Simulation summary

- Ti₆Nb₃NiPd₂ (Cmmm, orthorhombic): r2SCAN+rVV10 volume per atom 15.9 Å^3/atom
- CrC₂ (P6/mmm, hexagonal): PBEsol (remark: not the ground state) density of electronic states g(E) within roughly 0.2 eV on either side of the Fermi level 0.705 states/eV per atom, mean carrier speed at the Fermi energy 2.647 10⁵ m/s, spin polarisation near the Fermi level 34.95 %, maximum local spin moment 1.910 μ_B